Simulation summary

Compound & Symmetry & System & Theory & Remark & Result \\
\hline
IrAl & Pm-3m, no. 221 & vacancy-mediated migration of Ge, substitutional on the Ir site, paired with V_Ir & r2SCAN & this method missed its lab check; the ideal crystal is unstable in this method; an upper bound & activation energy of diffusion at a fixed vacancy concentration 4.57 eV \\
TiAlN2 & I41/amd, no. 141 & C(i) diffusion, stable site: C in place of N, N pushed out, slowest path, the [001] direction & r²SCAN + harmonic transition-state theory & not checked against measurements; most of the impurity would be trapped at vacancies, so a measured diffusivity would be lower & base-10 logarithm of the diffusivity D (m²/s) at 100 °C -39.7; base-10 logarithm of the diffusivity D (m²/s) at 400 °C -24.6; base-10 logarithm of the diffusivity D (m²/s) at 800 °C -17.7; diffusion activation energy Q (from the slope of the Arrhenius plot at 400 °C) 2.50 eV; log10 of the diffusion pre-exponential factor D_0 (m²/s) at 400 °C -5.9 \\
a single Ga adatom on bare InP(110) & - & - & transition-state theory on rev-vdW-DF2 with r²SCAN+rVV10's prefactor & the same calculation in r2SCAN+rVV10 missed its lab check on barriers & jump rate per path along the easiest diffusion direction at 25 °C 3.2e+09 s⁻¹; jump rate per path along the easiest diffusion direction at 100 °C 1.2e+10 s⁻¹; jump rate per path along the easiest diffusion direction at 250 °C 5e+10 s⁻¹ \\
interstitial H at the interfaces of Si3N4 on both polar surfaces of Al0.25Ga0.75N & - & in amorphous Si3N4, 5.7 Å from interface 2 with N-face Al0.25Ga0.75N(000-1), bonded to 1 N in charge state +1 and to 1 Si in charge state -1 & HSE06 & one site in one model; the defect moves or rebonds away from this site; its depth differs with its charge; this method missed its lab check & E(+1/-1) − E_V, with E_V of Al0.25Ga0.75N 2.66 eV; energy from the +1/-1 defect transition level up to the Al0.25Ga0.75N CBM 1.06 eV; defect level (+1/-1) above E_V of a-Si3N4 1.95 eV; (+1/-1) charge transition level below the CBM of amorphous Si3N4 2.50 eV \\
reaction MoCp2Cl2* → MoCp2Cl* + Cl* on Mo(110) precovered with 11.4 O per nm² & - & periodic surface cell of 1.75 square nanometres & harmonic transition-state theory on r²SCAN+rVV10//rev-vdW-DF2 & the same calculation in rev-vdW-DF2 missed its lab check on clean surfaces' barriers; the layer has a lower arrangement that the search missed; the barrier may be far too high, as the path may not begin at the reactant's lowest pose; the layer rearranges into a higher form than its reference, and a lower one may exist; no saddle was found on the path; may be too fast, as any rise to the separated fragments isn't counted & log10(k_1/s⁻¹), forward step, T = 200 °C 8.3; log10(k_1/s⁻¹), forward step, T = 300 °C 9.4; log10(k_1/s⁻¹), forward step, T = 400 °C 10.1 \\
the reaction W(CH3)Br4* + H* → WBr4* + CH4* on W(110) & - & - & RPBE//rev-vdW-DF2 & this method puts whole depositions too far uphill & ΔE of reaction with adsorbates at infinite separation -0.28 eV \\
surface-fluorinated (-111)-oriented monoclinic HfO2 (fluorine areal density 18.3 nm⁻²) & - & surface Hf atom (bonded to 3 F and 4 O, and to O of the adsorbate; 2.7 Å below the adsorbate-free surface's top heavy atom) beside adsorbed atomic O, at a coverage of 0.76/nm² & r²SCAN on r²SCAN+rVV10 geometries & the surface is metastable, as it has a lower form; a bond of the surface opens & ground-state QTAIM charge of Hf 2.69 e; Bader charge of Hf with the core hole (hole charge included) 2.86 e \\
V2AlC & P63/mmc, no. 194 & B at a vacancy trap on the V sublattice, B coordinated by 3 C, vacancy formation energy included, B from B2H6 releasing H2, removed V referenced to elemental V & r2SCAN & not checked against measurements & energy of solution ΔE_sol (ZPE not included) 3.88 eV; zero-point-corrected energy of solution ΔE_sol 3.54 eV \\